Simulation summary

Within ωB97M-V/C-PCM//B3LYP-D4, the aqueous cleavage of the B-O bond of B(OH)F-OSi(OH)3 (a cluster model of borosilicate glass) by HO2⁻ (keeping its O-O bond) (3 further explicit waters, etchant at 1 mol/L, associative path) (remark: this method missed its lab check; the change with temperature is unreliable) is found to have a log10 of the per-bond transition state theory rate in s⁻¹ at 80 °C in 1 M etchant of 0.4.
Vacancy-trapped nitrogen in hexagonal osmium (Os) in P6$_{3}$/mmc, no. 194 (equilibrium vacancies, 1 bar NH$_{3}$ + 1 bar H$_{2}$, compound formation excluded) was studied in PBEsol on rescaled r2SCAN geometries (remark: not checked against measurements), where its log₁₀ solubility of N (N/host atomic ratio) at 100 °C equals -69.0, its log₁₀ solubility of N (N/host atomic ratio) at 400 °C equals -37.5 and its log₁₀ solubility of N (N/host atomic ratio) at 800 °C equals -22.8.
Within r2SCAN+rVV10//rev-vdW-DF2, the dissociation of adsorbed HCOOH into adsorbed COOH and H on C$_{6}$H$_{6}$-precovered Mo(321) (1.2 C$_{6}$H$_{6}$ per nm²) (supercell area of 1.67 nm²) (remark: the same calculation in rev-vdW-DF2 missed its lab check on clean surfaces' barriers) is found to have an E$_{TS}$ − E$_{IS}$, with the adsorbed reactant as initial state of 0.30 eV and a reverse barrier height, E$_{b}$,rev, from products at infinite separation on the surface of 0.98 eV.
Within r2SCAN on HSE06 geometries, the N$_{\mathrm{i}}$-P$_{\mathrm{N}}$ associate in α-gallium mononitride (charge 0, spin 1/2, about Cs symmetry, nucleus: Ga with 4 N at 1.90 to 1.94 Å and 1 P at 2.67 Å, 2.67 Å from the atom with the most spin, mean of 2 alike) is found to have a ⁶⁹Ga quadrupolar coupling constant C$_{Q}$ of 34.0 MHz and a local spin population from Voronoi analysis of 0.010 electrons.
Within RPBE, an ordered alloy with Be on 1 of 16 Ge sites in Ge in Fd-3m (neutral Ge15Be cell of symmetry R3m) is found to have a mean lattice parameter ⟨a⟩ (host-cell basis) of 5.750 Å.
An ordered monolayer of the carboxylic acid C8H8O2 (R-COOH → RCOO* + ½ H2, R = benzyl) on clean Cu(100) single-crystal surface (2-molecule cell, 3.94 molecules/nm²) was studied in BEEF-vdW on rev-vdW-DF2 geometries (remark: this kind of calculation missed its lab check; such changes were mostly too negative), where its Φ$_{coated}$ − Φ$_{uncoated}$ equals -0.46 eV.
A (101)-oriented surface of tetragonal tantalum trialuminide (TaAl$_{3}$) in I4/mmm, no. 139 (D0₂₂, stepped cleavage, slab 17.5 Å thick, 5.04 Å × 7.40 Å oblique cell (73°), Ta lying 1.65 Å under the outermost atom) was studied in DFT-r2SCAN (remark: r2SCAN probably overstates the clean faces' magnetism), where its net Bader charge equals -0.98 e, its nearest Ta–Al separation equals 2.672 Å and its atomic magnetic moment equals 0.19 μ_B.
An ordered monolayer of the carboxylic acid C13H10O2 (R-COOH → RCOO* + ½ H2, R = biphenyl-4-yl) on clean Ta(110) single-crystal surface (2-molecule cell, 4.35 molecules/nm²) was studied in BEEF-vdW on rev-vdW-DF2 geometries (remark: this kind of calculation missed its lab check; such changes were mostly too negative; a carboxylate has bent over, and binds through its carbon too), where its Φ$_{coated}$ − Φ$_{uncoated}$ equals -1.12 eV.
Within r2SCAN ΔSCF, an O atom (neighbours In at 2.04 Å (which has 5 O), In at 2.10 Å (5 O), In at 2.10 Å (5 O); 3.03 Å from the defect) at an O vacancy (charge +2; the missing O was bonded to 4 In and 1 Zn; nearest metals Zn at 2.3 Å, In at 2.4 Å, In at 2.4 Å, In at 2.5 Å and In at 2.8 Å) in amorphous In-Zn-O with In:Zn = 2:1 (remark: not checked against measurements; a learned potential made the glass; includes a lasting rearrangement of the glass; without the cell's charged background, about 0.2 eV higher per unit of positive charge) is found to have an O 1s BE shift vs. mean O BE of the defect-free film of -0.21 eV.
the conversion of the ethyl ligand to ethylidene, Ru(C2H5)Cp(CO)2* → Ru(CH3CH)Cp(CO)2* + H*, on Ru(10$\bar{1}$5) bearing 8.9 NH per nm² (supercell area of 1.69 nm²) was studied in RPBE//rev-vdW-DF2 (remark: the reactant is unbound in this method, so this means little), where its E$_{TS}$ − E$_{IS}$, with the adsorbed reactant as initial state equals 0.39 eV.
An In atom (with a share of the trapped electrons; neighbours O at 2.12, 2.13, 2.15 and 2.36 Å; nearest metal In at 2.90 Å; 1.72 Å from the defect) at an O vacancy holding one H (charge -1; as H on metal; the missing O was bonded to 4 In; nearest metals In at 1.7 Å, In at 1.8 Å, In at 2.2 Å, In at 2.4 Å and Zn at 3.2 Å) in amorphous In-Ga-Zn oxide (In:Ga:Zn = 5:1:3) was studied in DFT-r2SCAN (remark: a learned potential made the glass; it may ionize in a larger cell; metals trap two of the electrons, and in HSE06 such forms are almost never as stable as charge +1), where its defect-induced increase in the s-electron population of the atom's sphere equals 0.07.
The V$_{\mathrm{O}}$-S$_{\mathrm{O}}$ associate in beta-gallium sesquioxide in C2/m, no. 12 (3-fold Ga-coordinated O site (mean distance 1.91 Å) and 3-fold Ga-coordinated O site (mean distance 1.91 Å), total magnetic moment 1 μB for q = +1 and 0 μB for q = 0, metastable configuration for q = 0) was studied in HISS (remark: one charge is never the lowest (negative U)), where its ΔQ in the one-dimensional configuration coordinate diagram (+1/0) equals 6.29 amu^½ Å and its largest atomic displacement between the +1 and 0 charge states equals 0.67 Å.
Within BEEF-vdW on rev-vdW-DF2 geometries, an ordered monolayer of the thiol C11H24OS (R-SH → RS* + ½ H2, R = 11-hydroxyundecyl) on clean Al(111) single-crystal surface (1-molecule cell, 3.63 molecules/nm²) (remark: not checked against measurements) is found to have a bare-substrate work function of 4.28 eV.
Within rev-vdW-DF2, CCHCHC(O)CCHCHC(ads) → CCHCHCCCHCHC(ads) + O(ads) on the Pt(111) surface (remark: this method missed its lab check) is found to have an E$_{TS}$ − E$_{IS}$, with the adsorbed reactant as initial state of 1.38 eV.
Within binary-encounter-Bethe (BEB) theory on G0W0 levels//ωB97X-D3(BJ), gaseous IF5 (name: iodine pentafluoride) (remark: not checked against measurements) is found to have a total electron impact ionisation cross-section at 200 eV of 8.72 Å², a total electron impact ionisation cross-section at 500 eV of 5.77 Å² and a total electron impact ionisation cross-section at 1000 eV of 3.67 Å².
the product complex of the gas-phase ligand exchange Al(C2H5)2(CH3) + Al(CH3)3 → Al(C2H5)(CH3)2 + Al(C2H5)(CH3)2 (spin multiplicity 1) was studied in r2SCAN-D4//ωB97X-D3(BJ) (remark: not checked against measurements), where its ΔH_298 with respect to the isolated reactants equals -98.5 kJ mol⁻¹.
Within DFT-PBEsol, Zr at the Σ11 (113)[1-10] symmetric tilt grain boundary in fcc Rh (one solute atom per 0.84 nm²) (remark: only its sign in r2SCAN was checked against measurements) is found to have a Rice-Wang embrittlement energy per solute atom, signed negative for embrittlers and positive for cohesion enhancers, solute not redistributed after cleavage of -0.17 eV.
The S$_{\mathrm{O}}$ defect in α-aluminum(III) oxide (charge +1, spin 1/2, about C2 symmetry, nucleus: O with 4 Al at 1.87 to 2.00 Å, 2.67 Å from the atom with the most spin, mean of 2 alike) was studied in DFT-HSE06 (remark: this charge is never the stable one), where its ¹⁷O principal hyperfine coupling constant (smallest in magnitude) equals -0.95 MHz, its intermediate-magnitude principal value of the ¹⁷O hyperfine tensor equals -1.02 MHz, its principal component of A(¹⁷O) with the largest absolute value equals -21.8 MHz and its core-polarisation term of the isotropic ¹⁷O HFCC equals 5.52 MHz.
The reaction Zn(C2H5)2(g) → ZnC2H5* + C2H5* (dissociative adsorption; ZnC2H5 goes to the P atom and C2H5 to the In atom) at two bonded surface atoms (bare In and bare P) on clean InP(110) surface (cell area 1.47 nm²) was studied in r2SCAN+rVV10, where its Δμ$_{⊥}$ per cell (TS minus unreacted surface, positive toward vacuum) equals 0.14 e Å and its dipole change Δp along the outward normal, adsorbed products vs. surface before the step equals 0.26 e Å.
the gas-phase reaction InMe2(OtBu) → InMe(OtBu) + Me was studied in a collision-limit estimate on CCSD(T)//PBE0-D3(BJ) (remark: not checked against measurements), where its log10 of the upper-bound first-order rate constant (s⁻¹) in the high-pressure limit at 400 °C equals -1.6.
Within HSE06 on r2SCAN geometries, an O atom (bonded to 4 In; 2.79 Å from the defect) at an O vacancy with one H 2.3 Å away (charge -1; as H on metal; the missing O was bonded to 3 In; the metals nearest to the vacant site are In at 1.3 Å, In at 2.0 Å, In at 2.5 Å, In at 3.7 Å and In at 3.8 Å) in amorphous In-Ga-O with In:Ga = 3:1 (remark: such values missed their lab check; a learned potential made the glass; the structure isn't a minimum in HSE06; it may ionize in a larger cell; metals trap two of the electrons, and in HSE06 such forms are almost never as stable as charge +1) is found to have a nuclear quadrupole coupling constant C_Q of ¹⁷O of -3.58 MHz.
the bimolecular oxidative-addition reaction between RuCl4(g) and HI(g) producing RuHCl4I(g) was studied in ωB97M-V//ωB97X-D3(BJ) (remark: spin-contaminated), where its Eckart tunnelling factor for the highest-energy transition state of the triplet pathway at 100 °C equals 1, its Eckart tunnelling factor for the highest-energy transition state of the triplet pathway at 200 °C equals 1, its Eckart tunnelling factor for the highest-energy transition state of the triplet pathway at 300 °C equals 1 and its Eckart tunnelling factor for the highest-energy transition state of the triplet pathway at 400 °C equals 1.
Within r2SCAN+rVV10, the band of the antisymmetric Hf-O stretch of OH bonded to two Hf (4 modes per cell) on m-HfO$_{2}$(001), aminated, with bridging NH$_{2}$ and bridging OH densities of 3.8 and 3.8 per nm² respectively (1.1 nm² surface cell) (remark: such values missed their lab check in r2SCAN+rVV10; less sure, as it couples to atoms that were held) is found to have a harmonic band position averaged over modes with intensities as weights of 523 cm^-1 and a harmonic vibrational frequency upon H-to-D isotopic substitution of 525 cm^-1.
An N atom (bonded to 3 Si at 1.76 to 1.78 Å; 2.4 Å from the defect's centre; 0.2 Å into the Si from the interface) at an O vacancy (charge 0; 0.5 Å into the amorphous Si2N2O from the interface) in a stack of (001)Si/Si$_{2}$N$_{2}$O structure was studied in HSE06 ΔSCF (remark: atoms' shifts narrowly missed their lab check; one small model of the interface; includes this model's interface dipole), where its N 1s core-electron binding energy shift (ΔCEBE), zeroed at the interior average of the amorphous Si$_{2}$N$_{2}$O film without the defect equals -0.34 eV.
Within HSE06 ΔSCF on r2SCAN geometries, an In atom (neighbours O at 2.08, 2.12, 2.18, 2.23 and 2.62 Å; H at 1.84 Å; nearest metal In at 2.96 Å; 1.84 Å from the defect) at an O vacancy holding one H (charge +1; as H on metal; the missing O was bonded to 3 In; nearest metals In at 2.1 Å, In at 2.2 Å, In at 2.9 Å, In at 3.7 Å and In at 3.7 Å) in amorphous In-Ga-Zn oxide (In:Ga:Zn = 4:1:1) (remark: not checked against measurements; a learned potential made the glass; without the cell's charged background, about 0.2 eV higher per unit of positive charge) is found to have an In 3d BE shift vs. mean In BE of the defect-free film of 0.05 eV.
Within HSE06 on r2SCAN geometries, a Zn atom (neighbours O at 1.90, 1.94 and 2.06 Å; H at 1.60 Å; nearest metal Ga at 2.93 Å; 1.6 Å from the defect) at interstitial H (charge -1; as H on metal; nearest metals Zn at 1.6 Å, Ga at 1.8 Å, In at 2.8 Å, In at 3.1 Å and In at 3.3 Å) in amorphous 2:1:2 indium-gallium-zinc oxide (remark: such values missed their lab check; a learned potential made the glass; usually not the lowest form at this charge; the sign means little, as η is near 1) is found to have a nuclear quadrupole coupling constant C_Q of ⁶⁷Zn of -22.4 MHz and an electric field gradient asymmetry parameter of 0.93.
Within RPBE-D3(0) on r2SCAN+rVV10 geometries, Si/h-BN (one atom on a pristine free-standing monolayer) (remark: r2SCAN+rVV10 missed the one such barrier measured; bonds of the sheet break open; partly strain, at r2SCAN+rVV10's lattice constant) is found to have an E$_{TS}$ for permeation (relative to the free atom) of 4.28 eV.
Within G0W0@ωB97X-D3(BJ)//ωB97X-D3(BJ), gaseous CHI (name: iodomethylene) (remark: a ground state's spin is unsure) is found to have a binding energy of the occupied level numbered 1 from the HOMO, degenerate sets counted once of 9.2 eV, a binding energy of the occupied level numbered 2 from the HOMO, degenerate sets counted once of 11.3 eV, a binding energy of the occupied level numbered 3 from the HOMO, degenerate sets counted once of 11.3 eV, a binding energy of the occupied level numbered 4 from the HOMO, degenerate sets counted once of 13.9 eV and a binding energy of the occupied level numbered 5 from the HOMO, degenerate sets counted once of 19.7 eV.
Within r2SCAN+rVV10, the reaction Mg-O + HF → Mg-F + H-O of one molecule with one Mg-O bond in a-CaMgSi$_{2}$O$_{6}$ (at one 1.91 Å bond picked for a low product, with the attacked Mg bonded to 5 O, and the leaving O to 1 Si, 1 Mg and 1 Ca at angles of 98° and 123° to the bond, before the molecule comes) (remark: a learned potential made the glass) is found to have an atoms-in-molecules (AIM) charge on the Mg undergoing attack of 1.68 e and a net atomic charge of the leaving O from Bader analysis of -1.62 e.
diffusion of the Ti vacancy along the Σ13 (510)[001] symmetric tilt grain boundary in rock-salt TiN was studied in DFT-PBEsol (remark: not checked against measurements), where its migration activation energy E$_{a}$,m parallel to [001] equals 2.98 eV, its migration activation energy E$_{a}$,m parallel to [1$\bar{5}$0] equals 3.82 eV, its minimum migration barrier over directions, relative to the bulk value equals -1.04 eV and its migration barrier in the easiest direction minus the bulk's, plus the segregation energy equals -1.50 eV.
An ordered monolayer of the thiol C6HF5S (R-SH → RS* + ½ H2, R = pentafluorophenyl) on clean NiAl(110) surface (2-molecule cell, 3.46 molecules/nm²) was studied in r2SCAN+rVV10 on rev-vdW-DF2 geometries (remark: this kind of calculation missed its lab check; such changes were mostly too negative), where its Φ$_{coated}$ − Φ$_{uncoated}$ equals 0.11 eV.
the aqueous [TeO(C$_{2}$H$_{3}$O$_{2}$)$_{2}$(OH)$_{3}$]⁻ ion (octahedral, singlet, ligand bound by 2 carboxyl O; ligand, in any protonation state: acetate) was studied in ωB97M-V/SMD//B3LYP-D4 with no outer waters, where its IAO net charge q(Te) equals 2.75 e, its mean intrinsic atomic orbital charge per acetate ligand equals -0.55 e, its average net charge per OH⁻ ligand from IAO population analysis equals -0.51 e, its net charge on the oxo O atom from IAO population analysis equals -1.13 e and its partial charge on the most positive H atom from intrinsic atomic orbital analysis equals 0.411 e.